With rev-vdW-DF2, we obtain for CCHCHO adsorbed on Cu(111) a shortest C–Cu bond length between adsorbate and surface of 1.93 angstrom, a shortest O–Cu bond length between adsorbate and surface of 2.02 angstrom, a largest C-C bond length inside the adsorbate of 1.43 angstrom, a maximum C-H bond length within the adsorbate of 1.11 angstrom and a C–O bond distance in the adsorbate of 1.26 angstrom.